{"compound": "pristine surface of amorphous InGaZnO4", "system": "surface In atom (bonded to 3 O, and to N of the adsorbate; 0.7 Å below the adsorbate-free surface's top heavy atom) beside intact adsorbed SiH3(NiPr2), 0.86 nm⁻² coverage", "method": "HSE06 ΔSCF on r2SCAN+rVV10 geometries", "remark": "its lab check passed, but had no case like this; one small patch, and a learned potential made the glass; partly dissociated, with a bond stretched by over 18%; at best metastable, as a reacted form is lower; a bond of the surface opens", "In 3d5/2 binding energy shift relative to the substrate peak [eV]": 0.62}